Computed values

According to PBE0-D3(BJ), gaseous Lu(OtBu)3 has a r(Lu-O) between the central atom and the ligand of 1.989 Å, an intrinsic atomic orbital charge on the central Lu of 1.33 e and a Bader charge of the central Lu atom of 2.22 e.
According to ωB97X-D3(BJ), gaseous Lu(OH)2⁺ (singlet, cation of: dihydroxolutetium) has a distance between the central Lu atom and a coordinating O atom of 1.908 Å and an angle between two Lu–O bonds of 118 °.
At the PBE0-D3(BJ) level, gaseous Lu(OH)3 shows a r(Lu-O) between the central atom and the ligand of 1.988 Å, an intrinsic atomic orbital charge on the central Lu of 1.42 e and a Bader charge of the central Lu atom of 2.26 e.
According to ωB97X-D3(BJ), gaseous LuOCl (name: chlorooxolutetium) has a Lu–O distance of 1.787 Å, a Lu–Cl distance of 2.435 Å and a Cl-Lu-O bond angle of 119 °.